[LDA] Sn2As2Se5 in P-3m1, #164, ordered, space group P-3m1, 0% unlike pairs: density of states within about 0.4 eV of the Fermi level = 0.413 states/eV per atom
[r²SCAN] ZrTa6C7 in C2/m, #12, +2% (001) biaxial strain: density of states within about 0.4 eV of the Fermi level = 0.293 states/eV per atom, energy relative to the unstrained cell = 17.87 meV/atom, mean in-plane stress, positive in tension = 12.23 GPa
[vdW-DF2] Cu6MnO8 in Fm-3m: density of states within about 0.4 eV of the Fermi level = 0.619 states/eV per atom, spin polarisation near the Fermi level = 0.34 %, largest spin moment on one atom = 2.523 μB
[HISS] C14 TiCr2, -1% (0001) biaxial strain: density of states within about 0.4 eV of the Fermi level = 0.409 states/eV per atom, energy relative to the unstrained cell = 3.064 meV/atom, mean in-plane stress, positive in tension = -3.624 GPa